Calculated properties

Calculations on an O atom (bonded to 1 In, 1 Ga and 2 Zn at 1.94 to 2.22 Å) in amorphous InGaZnO4 of low density (5.53 g/cm³) (defect-free, quenched sample 1) with HSE06 on r2SCAN geometries (remark: such values missed their lab check; a learned potential made the glass) yield a ¹⁷O quadrupole coupling constant (C_Q) of -0.81 MHz.
With r2SCAN+rVV10 on rescaled rev-vdW-DF2 geometries, we obtain for substitutional Cl on one Si site 5.6 Å below the Si-terminated ZrSi₂(021) surface (axes c < a < b) (remark: the same calculation in rev-vdW-DF2 missed its lab check on pure metals) a reaction energy for substituting Cl for Si, consuming HCl(g) and yielding ½ H₂(g) and Si(s) of 2.07 eV.
With ωB97M-V/C-PCM//B3LYP-D4, we obtain for the aqueous cleavage of the Zn-O bond of Zn(OH)(H2O)2-OSn(OH)3 (a cluster model of an oxide of In, Ga, Zn or Sn, such as IGZO or ITO) by H2O2 (keeping its O-O bond) (plus 3 explicit H2O, etchant conc. 1 M, route beginning with attachment of the incoming group to the metal) (remark: this method missed its lab check; the metal has fewer neighbors than in many solids, so may react far more easily than its film; the metal may hold too few waters; ωB97M-V's barriers on metals are below measured ones; forms with a further bridge, which can be much lower, were left out) a ΔG‡ at 25 °C (maximum rise in G from the reactants or any prior minimum) of 29.4 kJ/mol and a log10 of the per-bond transition state theory rate in s⁻¹ at 25 °C in 1 M etchant of 7.6.
With r2SCAN+rVV10, we obtain for H₂O/H:4H-SiC(0001̄), with each top-layer C bonded to a single H (non-dissociative adsorption, θ = 1.02 nm⁻²) a minimum nonbonded H(ads)···H(surf) distance of 2.10 Å and a largest change in O-H bond length on adsorption of 0.003 Å.
Calculations on the N_O defect in a-Ga-Zn-O (Ga/Zn = 1/5) (at an O site with original bond lengths of 1.82 and 1.84 Å (Ga–O) and 1.98 Å (Zn–O)) with DD-PBE0 (remark: a learned potential made the glass; not checked against measurements, and a related check on crystals missed; one site in one model) yield an energy change on filling the oxygen vacancy from ½N₂ (charge 0 before and -1 after, Fermi level at the conduction band edge, negative if favourable) of -0.92 eV and an energy change on filling the oxygen vacancy from ½N₂ (charge +2 before and -1 after, Fermi level at the conduction band edge, negative if favourable) of -2.08 eV.
Calculations on the gas-phase dissociative ionization e⁻ + MoO2MeCl → MoO2Me + Cl⁺ + 2 e⁻ with ωB97M-V//ωB97X-D3(BJ) (remark: not checked against measurements) yield a 0 K thermochemical threshold energy of 17.44 eV.
With r2SCAN, we obtain for polar orthorhombic (Pca21) Hf₀.₅Zr₀.₅O₂ with Be on 3.12% of the cation sites and compensating vacancies on 1.56% of the O sites ((001) film, in-plane biaxial strain -2%, a single quasi-random Zr₁₆Hf₁₅BeO₆₃ configuration) (remark: not checked against measurements) a mean static relative permittivity at constant strain of 21.8, a low-frequency dielectric constant along the growth direction at constant strain of 24.2, a one third of the trace of the optical dielectric tensor of 4.80, an ε11^S (static, a = long axis) of 18.7, a static dielectric constant along b at fixed strain of 22.6 and a static dielectric constant along the polar c axis at fixed strain of 24.2.
Calculations on an O atom (bonded to 3 Ga; 3.01 Å from the defect) at interstitial H (charge -1; as H on metal; nearest metals Ga at 1.5 Å, Ga at 2.7 Å, In at 2.8 Å, Ga at 3.0 Å and Ga at 3.0 Å) in amorphous 1:2:1 indium-gallium-zinc oxide with r2SCAN (remark: such values missed their lab check; a learned potential made the glass; usually not the lowest form at this charge; includes a lasting rearrangement of the glass) yield a ¹⁷O quadrupole coupling constant (C_Q) of 5.95 MHz and an EFG tensor asymmetry of 0.24.
Calculations on V_O defect in amorphous In-Ga-Zn oxide, In/Ga/Zn = 2/1/1 (independent structural model 8 with 171 atoms) with DD-PBE0 (remark: a learned potential made the glass; not checked against measurements) yield an activation energy for long-range migration out of the deepest trap site, charge +2 of 1.61 eV.
With TASK, we obtain for D0a MoNi₃ (a < b setting) (remark: not checked against measurements) a product of bulk resistivity and electron mean free path for current along a, with constant mean free path of 20.8 ×10⁻¹⁶ Ω m², a (ρ₀λ)_b, constant mean free path of 4.73 ×10⁻¹⁶ Ω m², a c-axis ρ₀λ figure of merit in the constant-mean-free-path approximation of 29.4 ×10⁻¹⁶ Ω m² and a product of bulk resistivity and electron mean free path, averaged over current directions, with constant mean free path of 10.2 ×10⁻¹⁶ Ω m².
Calculations on Ru(dmbd)(CO)2 adsorbed on Ru/Si-terminated CsCl-type RuSi(110) (dmbd: 2,3-dimethylbutadiene) with rev-vdW-DF2 (remark: this method missed its lab check) yield a formation energy ΔEf with respect to solid ruthenium and gaseous CH₄, H₂O and H₂ of 7.35 eV.
With B2GP-PLYP-D3(BJ)//ωB97X-D3(BJ), we obtain for the gas-phase ion-pair formation e⁻ + La(tBu)Cl2 → LaCl2⁻ + tBu⁺ + e⁻ (remark: not checked against measurements) a 0 K thermochemical threshold energy of 7.97 eV.
With rev-vdW-DF2, we obtain for the reaction Ru(tmm)(CO)3* → Ru(tmm)(CO)2* + CO* on Ru(10-11) (tmm: trimethylenemethane) (remark: this method puts whole depositions too far uphill) a reaction energy at infinite separation of the adsorbed species of -0.86 eV.
Calculations on the gas-phase ligand exchange IrCp(CO)2 + Al(CH3)3 → Ir(CH3)(CO)2 + Al(CH3)2Cp with ωB97X-D3(BJ) yield an Ir–C bond distance (reacting bond, first reactant) of 2.24 Å, a MBO(Ir–C) for the reacting bond in the first reactant of 1.81, a Hirshfeld atomic charge on iridium in reactant 1 of 0.04 e, a length of the reacting Al–C bond in the second reactant of 1.96 Å, an Al-C Mayer BO (reacting bond, reactant 2) of 1.05 and a charge on the aluminum centre in the second reactant by Hirshfeld partitioning of 0.59 e.
With ωB97M-V//ωB97X-D3(BJ), we obtain for gaseous SiCl (name: chlorosilylidyne radical) a cation energy change on optimisation from the neutral molecule's geometry of -0.13 eV and an anion relaxation energy (E_relaxed − E_neutral geometry) of -0.16 eV.
Calculations on the reaction NH3(g) → NH2* + H* (dissociative adsorption; NH2 goes to the Ga rest atom and H to the Ga adatom) at an adatom and the nearest rest atom (bare Ga and bare Ga) on GaN (0001) surface, 2×2, Ga adatoms, otherwise adsorbate-free (lateral cell area of 1.05 nm²) with r2SCAN+rVV10 yield a zero-point vibrational contribution to the activation energy out of the adsorbed precursor state of -0.21 eV, a zero-point vibrational energy (ZPVE) correction to the TS energy, relative to the separated reactants of -0.09 eV, a ZPE correction to the adsorption energy of the unreacted adsorbed state of 0.12 eV and a ZPE contribution to the overall reaction energy, from the separated reactants to the product of -0.04 eV.
With r2SCAN+rVV10, we obtain for TaF₅ adsorbate on non-crystalline Al₂O₃ with an areal density of 7.2 OH groups per nm² (non-dissociative adsorption, θ = 0.90 nm⁻²) (remark: one small patch, and a learned potential made the glass; the surface is metastable, as it has a lower form; a bond of the surface opens) a surface preparation energy (distortion to the adsorption geometry) of 1.41 eV, an adsorbate preparation energy of 2.69 eV, an interaction energy between the deformed adsorbate and the deformed surface of -6.63 eV, a dispersion component of the adsorption energy from the nonlocal correlation functional of -0.40 eV, a ΔZPVE upon adsorption of 0.05 eV and a harmonic wavenumber of the highest-frequency adsorbate mode of 686 cm^-1.
Calculations on Ruddlesden-Popper Ba2TiO4 (stress-free, space group Cmcm, the ideal Ruddlesden-Popper cell's axes a ≤ b, single domain at 0 K and fixed strain) with r2SCAN+rVV10 with PBEsol's Born charges and ε∞ (remark: this method missed its lab check; functionals give different space groups; seems to include a switch that may be irreversible) yield a b-axis relative permittivity between −1 and +1 MV/cm of 163, an induced polarisation along the b axis at 1 MV/cm of 14.32 μC cm⁻² and an energy-storage density W at E = 1 MV/cm (E ∥ b) of 2.53 J/cm³.
With r2SCAN with spin–orbit coupling + Boltzmann transport with a constant mean free path, we obtain for D024 HfPt₃ (r2SCAN-relaxed structure) (remark: the same calculation in r2SCAN missed its lab check; a component's sign depends on the scattering that is assumed) a 295 K ordinary Hall coeff. (low field, B along a, − for electrons, + for holes) of -16.5 ×10⁻¹⁰ m³/C, a RH (ordinary, B → 0, B ∥ c, T = 295 K, negative if electron-like) of 69.0 ×10⁻¹⁰ m³/C and an ordinary Hall coefficient R0 in the weak-field limit at 295 K, averaged over directions (negative for electron-like carriers) of 12.0 ×10⁻¹⁰ m³/C.
With r2SCAN, we obtain for polar o-HfO₂ with 6.25% of the cations replaced by Sn (one Hf₃₀Sn₂O₆₄ quasi-random supercell as a single-domain (111) film, equibiaxial strain of 0%, Voigt axes set with 1 on the long axis and 3 on the polarization vector counted from the fluorite structure) (remark: not checked against measurements) an e33 piezoelectric coefficient of -1.65 C/m2, an e31 piezoelectric coefficient of -2.50 C/m2, an e32 piezoelectric coefficient of -1.67 C/m2, an e15 piezoelectric coefficient of -0.42 C/m2 and an e24 piezoelectric coefficient of 0.52 C/m2.
With PBE0-D3(BJ)//ωB97X-D3(BJ), we obtain for the gas-phase dissociative ionization e⁻ + Si(NMe2)(OMe)2 → Si(NMe2)(OMe)⁺ + OCH3 + 2 e⁻ (remark: not checked against measurements) a 0 K thermochemical threshold energy of 10.61 eV.
With r2SCAN-D4//ωB97X-D3(BJ), we obtain for the gas-phase dissociative ionization e⁻ + SiMe(OH)3 → SiMe(OH)2⁺ + OH + 2 e⁻ (remark: not checked against measurements) a 0 K thermochemical threshold energy of 12.00 eV.
With r2SCAN ΔSCF on r2SCAN+rVV10 geometries, we obtain for a C atom (in C4H12N, which has no bond to the surface; bonded to 2 H and 2 C; one of 2 alike) of reacted BuNH2 (turned into C4H12N (with H from the slab, with no bond to the surface)) on TiN(111), with a full layer of O in the places of the next N, and H on one O in three (coverage 1.08 per nm²) (remark: not checked against measurements; an idealized termination; other products may be lower) an initial-state part of the C 1s shift (relative to C bonded to 2 H and 2 C in gaseous BuNH2, 1.52 and 1.52 Å from its heavy neighbours, after adding the adsorbate-free surface's work function) of 0.93 eV.
With rev-vdW-DF2, we obtain for substitutional Ni on the W site in freestanding 2H-WSe₂ monolayer (remark: not checked against measurements) a formation energy of the neutral defect referenced to fcc Ni and bcc W of 3.32 eV.
With PBE0-D3(BJ)//ωB97X-D3(BJ), we obtain for gaseous AsH2Cl (name: chloroarsine) an IP_vert of 10.18 eV.
Calculations on one Ne atom on free-standing pristine monolayer 1T-PtSe2 with r2SCAN+rVV10 (remark: r2SCAN+rVV10 missed its lab check on the few such cases measured) yield an E(physisorbed system) − E(clean surface) − E(free adsorbate) of -0.050 eV.
With harmonic transition-state theory on rev-vdW-DF2, we obtain for the reaction Cu(dmap)2* → Cu(CH3N(CH3)CH2C(CH3)O)(dmap)* + H* on Al-terminated θ-CuAl2(001) (dmap: 1-dimethylamino-2-propoxide) (remark: this method missed its lab check on barriers; the barrier may be too low, as DFT didn't follow the whole path) a 200 °C forward rate constant, log10(k/s⁻¹) of 2.2, a 300 °C forward rate constant, log10(k/s⁻¹) of 4.2, a 400 °C forward rate constant, log10(k/s⁻¹) of 5.6 and a base-10 logarithm of the reactive sticking coefficient at 300 °C of 0.0.
Calculations on the gas-phase dissociative ionization e⁻ + SnMe3(dmae) → SnMe2(dmae)⁺ + CH3 + 2 e⁻ (dmae: 2-dimethylaminoethoxo) with ωB97M-V//ωB97X-D3(BJ) (remark: not checked against measurements) yield a 0 K thermochemical threshold energy of 7.76 eV.
Calculations on the model's 4 O atoms bonded to two Zn, one Ga and one In in the amorphous In3GaZn2O8 in a stack of amorphous Al₂O₃ on an amorphous In₃GaZn₂O₈ substrate with PBEsol on HSE06 geometries (remark: atoms' shifts narrowly missed their lab check; one small model of the interface) yield an average initial-state oxygen 1s core-level binding energy shift with respect to the mean line position within the amorphous In₃GaZn₂O₈ of 0.41 eV, a minimum O 1s binding energy shift without final-state screening, measured from the average line inside the amorphous In₃GaZn₂O₈ of -0.01 eV and a highest initial-state O 1s binding energy shift with respect to the average inside the a-In₃GaZn₂O₈ of 0.66 eV.
With transition-state theory on PBE0-D3(BJ), we obtain for the gas-phase reaction Te(NHtBu)2 → Te(NH2)(NHtBu) + Me2C=CH2 (remark: not checked against measurements) a log10 k_uni (s⁻¹) in the high-pressure limit at 200 °C of -14.9, a log10 k_uni (s⁻¹) in the high-pressure limit at 300 °C of -9.9 and a log10 k_uni (s⁻¹) in the high-pressure limit at 400 °C of -6.4.
Calculations on gaseous TiF3(NH3) (name: amminetrifluorotitanium) with CCSD(T)//ωB97X-D3(BJ) (remark: not checked against measurements; a ground state's spin is unsure) yield an adiabatic electron affinity (AEA) with the anion as a loose complex of fragments of 0.14 eV and a vertical detachment energy of the anion (weakly bound fragments) of 1.45 eV.
With TASK on r2SCAN geometries, we obtain for hexagonal ZnO (P63mc) with Ca substituting for 2.78% of the Zn atoms (1.2×10²¹ cm⁻³) (neutral dopants arranged periodically, fixed undoped r2SCAN cell, without spin-orbit interaction) (remark: not checked against measurements) a calculated undoped host band gap of 2.069 eV and a calculated bandgap from the top of the filled bands to the bottom of the empty bands in the doped cell, on the sampled k-mesh of 2.161 eV.